Simulation summary

r2SCAN meta-GGA gives Ca5N2Se2 (C2/m) a vibrational free energy (50 K) of 39 meV/atom, a vibrational free energy (100 K) of 36 meV/atom, a vibrational free energy (200 K) of 21 meV/atom, a vibrational free energy (298 K) of -5 meV/atom, a vibrational free energy (600 K) of -124 meV/atom and a vibrational free energy (1000 K) of -341 meV/atom.

r²SCAN+SOC predicts that holes in the valence band of Sr₆TiO₈ (strontium titanium oxide) (Fm3̄m) has a Seebeck coefficient at 900 K (doping 1e+18 per cm³) of 846 μV/K, a Seebeck coefficient at 900 K (doping 1e+19 per cm³) of 648 μV/K, a Seebeck coefficient at 900 K (doping 1e+20 per cm³) of 450 μV/K and a Seebeck coefficient at 900 K (doping 1e+21 per cm³) of 253 μV/K.

r2SCAN meta-GGA gives La₂TeO₆ (P2₁2₁2₁) a mean on site force constant (La) of 191 N/m, a mean on site force constant (Te) of 728 N/m and a mean on site force constant (O) of 193 N/m.

HSE06 hybrid DFT predicts that K3Gd(PO4)2 (P21/m) has an electronic permittivity of 2.65, a refractive index of 1.63, a birefringence of 0.042, a reflectance below the gap of 0.057 and an electronic polarisability of 16.7 Å³ per formula unit.